First-principles data

1. Ag2 S4 Sb1 Y1 (P2/m, monoclinic), mobile electrons: r2SCAN + spin-orbit coupling (remark: The undoped crystal's own electrons and holes change the coefficient by 10 μV/K or more up to 10¹⁸ per cm³ at 600 K and up to 10¹⁹ at 900 K, and the second set's often at heavier doping and lower temperature too. Those values hang on the gap, and on giving electrons and holes the same relaxation time. r2SCAN usually makes a gap too narrow. HSE06 gives these bands a gap of 0.79 eV) maximum S²σ/τ at room temperature for abs(S) ≥ 100 μV/K 6.0 ×10¹⁰ W/(m K² s), maximum S²σ/τ at 600 K for abs(S) ≥ 100 μV/K 45 ×10¹⁰ W/(m K² s)
2. As2 Ge1 Zn1 (P-4m2, tetragonal), calculated at 300 K: r2SCAN lattice thermal conductivity along the a axis within a single 100 nm grain 12 W m-1 K-1, phonon thermal conductivity in the b direction inside one 100 nm grain 12 W m-1 K-1, lattice contribution to the thermal conductivity along c within one grain of size 100 nm 8.7 W m-1 K-1
3. Hf1 O9 Sr3 V2 (C2, monoclinic): r2SCAN+U (remark: without LO-TO splitting) maximum zone-center phonon frequency (no LO-TO splitting) 853 1/cm
4. O7 Sr2 Ta2 (C2/m, monoclinic): r2SCAN ωLO,max 918 1/cm
5. N8 Sc5 Ti3 (R-3m, rhombohedral): r2SCAN αV/3 at room temperature 7.6 ppm/K, mean coefficient of linear thermal expansion from 300 to 1000 K 9.2 ppm/K, αL (full QHA, 300 K) 7.9 ppm/K, electronic contribution to the CTE 0.1 ppm/K, thermodynamic Gruneisen parameter (300 K) 1.82, isochoric temperature derivative of pressure at room temperature 5.4 MPa/K
6. Ca1 La1 Mg1 Nb1 O6 (Cm, monoclinic): r2SCAN (remark: signs depend on the cell's orientation) d11 0.7 pC/N, d12 -0.3 pC/N, d13 -1.2 pC/N, d15 -2.6 pC/N, d24 17.8 pC/N, d26 8.2 pC/N
7. Ba3 Ir1 O6 Sc1 (R-3c, rhombohedral), calculated at 600 K: r2SCAN phonon thermal conductivity 3.2 W m-1 K-1, monoisotopic lattice thermal conductivity 3.2 W m-1 K-1, phonon thermal conductivity for a grain size of 100 nm 2.6 W m-1 K-1, lattice thermal diffusivity 1.3 mm²/s, isochoric heat capacity per unit volume 2.55 MJ/(m³ K), heat-capacity-weighted mean anharmonic linewidth relative to frequency (%) 3.4
8. O3 Si1 V1 (C2/c, monoclinic): r2SCAN+U and HSE06 static relative permittivity 6